DFT results

1. antifluorite lithium telluride, at 1.5 GPa: r2SCAN lattice parameter a 6.391 Å, mass density 3.600 g/cc, mean nearest-neighbour (NN) spacing 2.767 Å, min. Li–1NN distance 2.767 Å, longest Li–neighbour distance in the first coordination sphere 2.767 Å, relative change in volume ΔV/V0 -4.933 % [experimental value: Li2Te (antifluorite, Fm-3m) at ambient pressure: a = 6.517 Å; Li2Te (fluorite, Fm-3m) at ambient pressure: density 3.39 g/cm³ (X-ray)]
2. Ni3Cu3Sn2 (space group R3m), at 20 GPa: PBEsol lattice parameter a 4.060 Å, cell parameter along the c axis 19.93 Å, mass density 10.58 g/cc, mean nearest-neighbour (NN) spacing 2.476 Å, min. Ni–1NN distance 2.470 Å, longest Ni–neighbour distance in the first coordination sphere 2.511 Å
3. K2NaMnF6 (space group I4/mmm), biaxially strained by -2.4% in the (001) plane: PBE lattice parameter a 5.737 Å, cell parameter along the c axis 8.936 Å, mass density 3.050 g/cc, mean nearest-neighbour (NN) spacing 2.159 Å, min. Na–1NN distance 2.187 Å, longest Na–neighbour distance in the first coordination sphere 2.312 Å [experimental value: unstrained K2NaMnF6 (tetragonal distorted elpasolite, I4/mmm): a = 5.778, c = 8.577 Å]
4. rock-salt strontium selenide (space group Fm-3m): PBEsol lattice parameter a 6.190 Å, mass density 4.665 g/cc, mean nearest-neighbour (NN) spacing 3.095 Å [experimental value: a = 6.243 Å (NaCl type, 298 K), density 4.54 g/cm³]
5. PbBi5 (space group P-62m): PBEsol lattice parameter a 6.099 Å, cell parameter along the c axis 5.602 Å, mass density 11.52 g/cc, mean nearest-neighbour (NN) spacing 3.458 Å, min. Pb–1NN distance 3.473 Å, longest Pb–neighbour distance in the first coordination sphere 3.521 Å
6. HfWO5 (space group Pm): r2SCAN lattice parameter a 3.877 Å, cell length b 3.793 Å, cell parameter along the c axis 6.543 Å, mass density 7.715 g/cc, mean nearest-neighbour (NN) spacing 1.893 Å, angle between the a and c axes of the conventional cell 98.36 deg
7. ZnSnO3 (zinc metastannate) (space group C2/m), +1.5% uniaxial strain parallel to [001]: PBE lattice parameter a 12.97 Å, cell length b 3.274 Å, cell parameter along the c axis 6.267 Å, mass density 5.990 g/cc, mean nearest-neighbour (NN) spacing 1.991 Å, min. O–1NN distance 1.939 Å
8. Pb5SSe4 (space group I4/mmm), biaxially strained by -0.75% in the (110) plane: PBEsol lattice parameter a 4.276 Å, cell parameter along the c axis 30.09 Å, mass density 8.354 g/cc, mean nearest-neighbour (NN) spacing 2.984 Å, min. Pb–1NN distance 2.935 Å, longest Pb–neighbour distance in the first coordination sphere 3.053 Å
9. Cu2Se (cuprous selenide) (space group Pn-3m), at 1.5 GPa: PBEsol lattice parameter a 5.108 Å, mass density 5.134 g/cc, mean nearest-neighbour (NN) spacing 2.212 Å, min. Se–1NN distance 2.212 Å, longest Se–neighbour distance in the first coordination sphere 2.212 Å, relative change in volume ΔV/V0 -2.314 % [experimental value: Cu2Se (cubic C1, Fm-3m) at ambient pressure: density 6.84 g/cm³]
10. InGa3Sb4 (space group P-43m), biaxially strained by -0.75% in the (111) plane: PBE lattice parameter a 6.291 Å, mass density 5.410 g/cc, mean nearest-neighbour (NN) spacing 2.708 Å, min. In–1NN distance 2.808 Å, longest In–neighbour distance in the first coordination sphere 2.815 Å, εzz (z normal to the (111) plane) 0.422 %
11. Cr3Co4B7 (space group Cmcm): PBE lattice parameter a 2.935 Å, cell length b 17.84 Å, cell parameter along the c axis 8.876 Å
12. SnGe9 (space group Imm2), at 4 GPa: PBEsol lattice parameter a 4.008 Å, cell length b 20.04 Å, cell parameter along the c axis 5.663 Å, mass density 5.638 g/cc, mean nearest-neighbour (NN) spacing 2.433 Å, min. Sn–1NN distance 2.552 Å